Computed values

Compound; Case; Method; net Bader charge of the reacting O atom at the saddle point [e]; net Bader charge of the reacting H atom at the saddle point [e]; net Bader charge of the reacting Al atom at the saddle point [e]; net Bader charge of the reacting C atom at the saddle point [e]
La2O3 (0001) (hexagonal, hydroxylated, 10.0 OH/nm²); "reaction O-H* + O-AlMeCl* → (O)2AlCl* + CH4 (later ligand exchange; following O-H* + AlMe2Cl → O-AlMeCl* + CH4; the grafted Al is bonded to one O and one OH of the surface), A = 1.20 nm² per surface cell"; r2SCAN+rVV10; -1.48; 0.37; 2.51; -0.56